First-principles data

Formula; Space group; Method; Result; experiment
CuLa4; I4/m; r2SCAN; magnetic moment per atom 0.00 μB per atom; -
chalcopyrite GaSb0.5As0.5; -; HSE06; computed min. direct gap 1.07 eV; GaSb0.5As0.5 (alloy, F-43m): band gap = 0.81 eV